formula; symmetry; theory; remark; average electron effective mass [m0]
W3Te2S4; P1; r2SCAN+rVV10; -; 0.69
Mg3Zn3S2Te4; P1; PBEsol+U; -; 0.16
tetragonal Ga1 Na1 S2; I4/mcm; HSE06; -; 0.26
trigonal Ga1 Na1 Se2; P-3m1; PBEsol+SOC; -; 0.37
AgCuZnTiSe4; I-4; TASK; -; 0.86
monoclinic ordered Cd0.75Hg0.25S0.25Se0.75; Pm; HISS; -; 0.12
tetragonal Li2 Mg1 Se4 Ti1; I-4; HLE17; -; 2.68
hexagonal Ca1 Li1 P1; P63/mmc; TPSS; -; 0.52
rhombohedral Al4 As5 B1; R3m; TASK; -; 0.13
monoclinic Ca1 K1 O4 Rb1 Sn1; P2/m; PBEsol; -; 0.32
monoclinic Br2 O1 S1; P21/m; r2SCAN+D3(BJ)-ATM; -; 2.08
rhombohedral As2 Ba1 Li4; R-3m; r2SCAN; -; 0.44
tetragonal Cs4 F1 H3; I4/mmm; r2SCAN+SOC; -; 0.55
LaLuNb2S8; I-4; PBEsol; -; 1.16
tetragonal Ag2 Se4 Si1 Zn1; I-4; HSE06; -; 0.15
rhombohedral Ca1 In2 O6 Ti1; R3; r2SCAN+D3(BJ); -; 0.46
cubic As1 Ba1 O3; Fm-3m; SCAN; -; 0.25
triclinic ordered LiCaBr2.5Cl0.5; P1; r2SCAN; -; 0.37
Sr4GeSn; R-3m; mTASK; -; 0.51
monoclinic ordered KI0.5Br1.5; C2/m; r2SCAN; -; 1.01
orthorhombic ordered Sc0.25In0.5Al0.25N; Cmmm; r2SCAN; -; 0.18
trigonal Ba1 Be1 H1 Sb1; P3m1; r2SCAN+D4; -; 0.68
monoclinic Cu1 F4 Mg1; P21/c; r2SCAN; doubtful; 7.61
CdPbSSe; P3m1; HISS; -; 0.72
monoclinic Bi1 Cs2 La1 Te4; P2/m; SG4; doubtful; 0.27
orthorhombic As1 Cs1 Li2; Pmmn; mTASK; -; 0.46
rhombohedral Ba3 O4 Zn1; R-3c; r2SCAN; -; 0.95
monoclinic Ag1 Ca1 S3 Y1; C2/m; PBEsol; -; 0.39
tetragonal ordered RbCaP0.5As0.5; P4mm; vdW-DF3-opt1; -; 0.25
HgZn3STe3; Amm2; r2SCAN+rVV10; -; 0.08
RbNa2H2F; I4/mmm; HSE06; -; 0.96
tetragonal Ca1 Li2 Sb2 Zn1; P-4m2; r2SCAN; -; 0.15